First-principles data

## Ga2Sc3N5 (0 0 1) (space group Immm), slab thickness = 7.7 Å
HISS results
E_vac − E_CBM: 2.03 eV

## HgTl2PbBr4 (space group C2/m)
PBEsol results
Hill shear modulus: 7.35 GPa
E_VRH: 19.53 GPa
Poisson's ratio (Hill): 0.328
longitudinal wave velocity of the polycrystalline aggregate: 1.982 km s⁻¹
vt (polycrystal): 1.003 km s⁻¹
ΘD (elastic): 105.2 K

## Nb2Si (1 0 0) (space group I4/mcm), slab thickness = 6.1 Å
PBEsol results
E_vac − EF: 3.82 eV

## Ca2In2S5 (space group P-3m1), sheet, 1 layer
r²SCAN+D3(BJ) results
hole effective mass (harmonic mean over directions): 0.530 mₑ

## In7CuLa2 (space group P4mm), neutral vacancy on the indium sublattice (site 2 of 5), supercell size: 30 atoms
optB88-vdW results
density of states within about 0.4 eV of the Fermi energy: 0.433 states/eV per atom

## WCuAl (space group P3112), (11-20) surface, 8.8 Å film
r²SCAN+SOC results
density of states within about 0.2 eV of the Fermi energy: 0.679 states/eV per atom

## W3Ta2S10 (space group Cm)
vdW-DF-C09 results
density of states within about 0.4 eV of the Fermi energy: 0.335 states/eV per atom

## MgP2H10O10 (space group P-1), tellurium on the phosphorus site, 1 out of 4
mBEEF results
total spin magnetic moment of the cell: 1 Bohr magnetons
highest spin magnetic moment among all atomic sites: 0.203 Bohr magnetons

## GaInSb2 (0 1 0) (space group Pmc21), slab thickness = 7.7 Å
PBEsol results
calculated band gap: 0.43 eV
measured: bulk Ga0.5In0.5Sb (alloy, F-43m): band gap = 0.43 eV

## 1T-palladium diselenide (space group P-3m1), atomically thin sheet, 1 monolayer
r²SCAN+rVV10 results
E_vac − E_VBM: 5.71 eV

## NbZrTe4 (space group C2/m), neutral zirconium-on-niobium antisite defect, 36-atom supercell, elemental reference states
rev-vdW-DF2 results
remark: doubtful: it includes the strain energy of another functional's geometry
E_f: -1.60 eV

## FeZr6Si2 (space group P31m), neutral vacancy on the zirconium sublattice (14-fold site), supercell size: 27 atoms
PBEsol results
density of states within about 0.4 eV of the Fermi energy: 0.982 states/eV per atom